Compound  Case  Method  Remark  log10 of the unblocked reaction probability per gas-surface encounter at 300 °C (no blocking by the layer)
reaction RuCp2* → Ru(Cp)* + (Cp)* on Ru(10-15) precovered with 11.8 H per nm²  surface cell area 1.69 nm²  harmonic transition-state theory on optB88-vdW//rev-vdW-DF2  the same calculation in rev-vdW-DF2 missed its lab check on clean surfaces' barriers; may be too fast, as any rise to the separated fragments isn't counted  0.0